First-principles data

r²SCAN+rVV10 predicts that the reaction Mo(CO)6 → Mo(CO)5* + CO* at a full inhibitor layer of 3-hexyne (bound by hexyne → C6H9* + ½ H2; 3.3 per nm²) on bare Mo(110) (1.54 nm² cell) (remark: an unconfirmed saddle) has a Bader atomic charge of the C atom taking part in the reaction, at the transition state of -0.05 e.
transition-state theory on r²SCAN+rVV10 predicts that the reaction Ru(EtCp)2 → C14H17Ru* + H* (by C-H scission; Ru(EtCp)2 = bis(ethylcyclopentadienyl)ruthenium) at a full inhibitor layer of butylsilane (bound by SiH3(nBu) → SiC4H11* + ½ H2; 6.1 per nm²), less one molecule per cell, on bare copper(111) (10 Pa gas pressure, 1.48 nm² cell) (remark: not checked against measurements; an unconfirmed saddle; with estimated vibrations) has a k<sub>B</sub> T² d ln k/dT for the reaction from the adsorbed state at 250 °C of 2.58 eV, a log10 of the pre-exponential factor for the reaction from the adsorbed state in s⁻¹ at 250 °C of 13.9, a decadic logarithm of the rate coefficient in s⁻¹ for reaction out of the adsorbed state at 250 °C of -11.0 and a log10 of the reactive uptake coefficient at 250 °C of -22.1.